formula  system  functional  remark  energy relative to the polar Pca21 phase [meV per formula unit]
antipolar Pbca phase of HfO$_2$ with Ba and Ta substituted on 3.12% and 6.25% of the cation sites, respectively  stress-free, Hf$_{29}$Ta$_2$BaO$_{64}$ SQS supercell, one configuration  DFT-LDA  not checked against measurements  -19.5
tetragonal P42/nmc Hf$_{0.5}$Zr$_{0.5}$O$_2$ co-doped with Al on 6.25% of cation sites and F on 3.12% of anion sites  stress-free, Hf$_{15}$Zr$_{15}$Al$_2$O$_{62}$F$_2$ SQS supercell, one configuration  r²SCAN  the same calculation in r2SCAN+rVV10 missed its lab check; the tetragonal cell has distorted in this method  20.2
antipolar orthorhombic (Pbca) ZrO2 with Mg on 6.25% of the cation sites and Mo on 6.25% of the cation sites  stress-free, one quasi-random Zr28Mg2Mo2O64 cell  r²SCAN  not checked against measurements  -0.1
monoclinic P21/c ZrO$_2$ co-doped with Si (3.12%) and Ti (3.12%) on the cation sublattice  stress-free, Zr$_{30}$SiTiO$_{64}$ SQS supercell, one configuration  DFT-LDA  not checked against measurements; the polar phase is strongly distorted  -38.8
antipolar orthorhombic (Pbca) HfO2 with La on 6.25% of the cation sites and H on 3.12% of the anion sites  stress-free, one quasi-random Hf30La2O62H2 cell  DFT-LDA  not checked against measurements  -11.7
aluminum-substituted tetragonal ZrO$_2$ (P42/nmc) with a cation doping level of 6.25%, a compensating vacancy concentration of 1.56% of O sites and sequential dopant filling of adjacent cation layers parallel to (010) of the ferroelectric phase  supercell of Zr$_{30}$Al$_2$O$_{63}$, σ$_{ij}$ = 0 for all components  HSE06 on r2SCAN+rVV10 geometries  the same calculation in r2SCAN+rVV10 missed its lab check  -11.8
non-polar orthorhombic (Pbcn) HfO2 with La on 12.5% of the cation sites and compensating vacancies on 3.12% of the O sites, with the dopants filling adjacent cation planes in turn, normal to the polar phase's b axis  supercell of Hf$_{28}$La$_4$O$_{62}$, σ$_{ij}$ = 0 for all components  GGA-PBEsol  not checked against measurements  58.6
Al:ZrO$_2$ in the antipolar Pbca phase with 12.5% cation-site substitution and compensating vacancies on 3.12% of the O sublattice, dopants filling adjacent polar-phase (001) cation planes in turn  supercell of Zr$_{28}$Al$_4$O$_{62}$, σ$_{ij}$ = 0 for all components  GGA-PBEsol  not checked against measurements; the polar phase is strongly distorted  20.8
monoclinic P21/c Hf$_{0.5}$Zr$_{0.5}$O$_2$ co-doped with La (12.5%) and Mo (6.25%) on the cation sublattice  stress-free, Hf$_{13}$Zr$_{13}$La$_4$Mo$_2$O$_{64}$ SQS supercell, one configuration  HSE06 on r2SCAN+rVV10 geometries  not checked against measurements; the monoclinic phase is strongly distorted  -46.3
(La,V)-codoped HfO$_2$ in the non-polar Pbcn phase, with La on 3.12% and V on 3.12% of cation sites  stress-free, Hf$_{30}$LaVO$_{64}$ SQS supercell, one configuration  r2SCAN+rVV10  not checked against measurements  44.1
(Sr,Ta)-codoped Hf$_{0.5}$Zr$_{0.5}$O$_2$ in the non-polar Pbcn phase, with Sr on 6.25% and Ta on 12.5% of cation sites  stress-free, Hf$_{13}$Zr$_{13}$Ta$_4$Sr$_2$O$_{64}$ SQS supercell, one configuration  r²SCAN  not checked against measurements  8.5
monoclinic (P21/c) Hf$_{0.5}$Zr$_{0.5}$O$_2$ with Se on 3.12% of the anion sites  stress-free, Hf$_{16}$Zr$_{16}$O$_{62}$Se$_2$ SQS supercell, one configuration  DFT-LDA  not checked against measurements  -58.3
ZrO$_2$:Tb (6.25 cat%) in the monoclinic P21/c phase with compensating V_O on 1.56% of sites  stress-free, Zr$_{30}$Tb$_2$O$_{63}$ SQS supercell, one configuration  GGA-PBEsol  not checked against measurements  -42.1
(Ba,W)-codoped HfO$_2$ in the non-polar Pbcn phase, with Ba on 3.12% and W on 3.12% of cation sites  stress-free, Hf$_{30}$BaWO$_{64}$ SQS supercell, one configuration  GGA-PBEsol  not checked against measurements  28.6
monoclinic P21/c Hf$_{0.5}$Zr$_{0.5}$O$_2$ co-doped with Ge (3.12%) and Ti (3.12%) on the cation sublattice  stress-free, Hf$_{15}$Zr$_{15}$GeTiO$_{64}$ SQS supercell, one configuration  DFT-LDA  not checked against measurements  -44.7
(Ba,Nb)-codoped HfO$_2$ in the non-polar Pbcn phase, with Ba on 3.12% and Nb on 6.25% of cation sites  stress-free, Hf$_{29}$Nb$_2$BaO$_{64}$ SQS supercell, one configuration  r²SCAN  not checked against measurements  2.6
tetragonal (P42/nmc) Hf0.25Zr0.75O2 with Y on 6.25% of the cation sites and compensating vacancies on 1.56% of the O sites  stress-free, one quasi-random Zr23Hf7Y2O63 cell  r²SCAN  the same calculation in r2SCAN+rVV10 missed its lab check  15.2
Hf$_{0.5}$Zr$_{0.5}$O$_2$ in the tetragonal P42/nmc phase with 6.25% zinc and 6.25% tungsten substitution on the cation sublattice  stress-free, Hf$_{14}$Zr$_{14}$Zn$_2$W$_2$O$_{64}$ SQS supercell, one configuration  r²SCAN  the same calculation in r2SCAN+rVV10 missed its lab check; the tetragonal cell has distorted in this method  19.6
monoclinic P21/c HfO$_2$ co-doped with Y (3.12%) and P (3.12%) on the cation sublattice  stress-free, Hf$_{30}$YPO$_{64}$ SQS supercell, one configuration  r²SCAN  not checked against measurements  -56.1
tetragonal (P42/nmc) HfO2 with Sr on 6.25% of the cation sites and W on 6.25% of the cation sites  stress-free, one quasi-random Hf28Sr2W2O64 cell  GGA-PBEsol  the same calculation in r2SCAN+rVV10 missed its lab check; the tetragonal cell is distorted, and is tetragonal only on average  5.1
Tm-doped antipolar orthorhombic Pbca HfO$_2$ with 6.25% Tm on the cation sites and 1.56% charge-compensating O vacancies on the O sites  stress-free, Hf$_{30}$Tm$_2$O$_{63}$ SQS supercell, one configuration  r2SCAN+rVV10  not checked against measurements  -15.1